| Compound | Space group | System | Functional | Remark | Result |
|---|---|---|---|---|---|
| GaN | P63mc | wurtzite structure, in shear on (0001) along [1-100], other stresses relaxed | DFT (r2SCAN) | - | energy increase ΔE relative to the unsheared crystal at 1.4% shear strain 0.7 meV per atom; energy increase ΔE relative to the unsheared crystal at 3.5% shear strain 4.2 meV per atom; energy increase ΔE relative to the unsheared crystal at 7% shear strain 16.7 meV per atom; energy increase ΔE relative to the unsheared crystal at 10.5% shear strain 37.3 meV per atom; energy increase ΔE relative to the unsheared crystal at 14% shear strain 65.5 meV per atom; energy increase ΔE relative to the unsheared crystal at 17.5% shear strain 100.6 meV per atom |
| amorphous InGaZnO4 (cooled at 3 K/ps) | - | Zn atom (bonded to 4 O; 3.96 Å from the defect) at an O vacancy holding one H (charge -1; as H on metal; the missing O was bonded to 3 In; nearest metals In at 1.9 Å, In at 1.9 Å, In at 2.0 Å, Zn at 2.9 Å and Ga at 3.5 Å) | HSE06 on r²SCAN geometries | such values missed their lab check; a learned potential made the glass; metals trap two of the electrons, and in HSE06 such forms are almost never as stable as charge +1; includes a lasting rearrangement of the glass | C_Q(⁶⁷Zn) 20.2 MHz |
| two-atom system of uncharged N and Mn in free space | - | most stable electronic state found | scalar-relativistic r²SCAN | - | energy of the highest occupied orbital at an internuclear distance of 0.9 Å -3.52 eV; energy of the highest occupied orbital at an internuclear distance of 1 Å -3.81 eV; energy of the highest occupied orbital at an internuclear distance of 1.1 Å -3.82 eV; energy of the highest occupied orbital at an internuclear distance of 1.2 Å -3.91 eV; energy of the highest occupied orbital at an internuclear distance of 1.3 Å -3.98 eV; energy of the highest occupied orbital at an internuclear distance of 1.4 Å -4.41 eV |
| Co adatom on Si-terminated fluorite CoSi2(311) | - | unreconstructed surface, lowest-energy termination | DFT (r2SCAN) | not checked against measurements; its lowest form is Si vacancy plus Si adatom plus Co adatom; the vibrations may not be converged with the k-points; a lower path may exist; the vibrations' electronic state is unsure; this ideal face wouldn't be stable in equilibrium | Vineyard attempt frequency across [0-11] 130 THz |
| hydroxylated α-Al2O3(0001), with 15.3 bridging OH per nm² | - | O atom (in a molecule with no bond to the surface; bonded to C; accepting 2 H bonds from O) of intact adsorbed acetylacetone (enol), coverage 0.73 per nm² | r²SCAN ΔSCF on r²SCAN+rVV10 geometries | less sure, as electrons probably drifted into a level that the hole pulls down | O 1s XPS binding energy referred to the vacuum level of the surface before adsorption and calibrated to a single measured peak 536.44 eV; O 1s core-level shift with respect to the substrate line 2.20 eV; core-hole screening contribution to the O 1s BE shift relative to the substrate signal 0.14 eV |
| a-GaZnO (Ga:Zn = 1:2) | - | Zn atom (neighbours O at 1.90, 1.94 and 2.11 Å; nearest metal Ga at 2.61 Å; 5.11 Å from the defect) at an O vacancy holding one H (charge 0; as H on metal; the missing O was bonded to 1 Ga and 2 Zn; nearest metals Zn at 1.4 Å, Zn at 2.0 Å, Ga at 2.6 Å, Ga at 3.2 Å and Zn at 3.5 Å) | LAK on r²SCAN geometries | a learned potential made the glass; this form is never the stable one in HSE06 | s-projected atomic spin population (PAW sphere) 0.052 electrons; np↑ − np↓ within the atomic PAW sphere 0.061 electrons; d contribution to the atomic spin moment inside the PAW sphere 0.015 electrons |
| amorphous multicomponent oxide with In, Ga and Zn cations in a mole ratio of 3:1:1 | - | In atom (neighbours O at 2.10, 2.12, 2.13, 2.20 and 2.23 Å; nearest metal Zn at 2.87 Å; 2.47 Å from the defect) at interstitial H (charge +1; as a hydroxyl; nearest metals In at 2.5 Å, Zn at 2.6 Å, In at 2.8 Å, In at 2.8 Å and Zn at 2.8 Å) | LAK ΔSCF on r²SCAN geometries | not checked against measurements; a learned potential made the glass; includes a lasting rearrangement of the glass; without the cell's charged background, about 0.2 eV higher per unit of positive charge | ΔBE(In 3d) relative to the In mean in the defect-free film 0.32 eV |
| S substituting for Al at the Σ3 (111)[1-10] symmetric tilt grain boundary in CsCl-type IrAl | - | one solute atom per 0.62 nm² | RPBE | not checked against measurements; the fracture surfaces are metastable | Δ(2γ_int) per solute atom in the Rice-Wang model, solute in the as-cleaved position (negative = embrittling) -2.21 eV |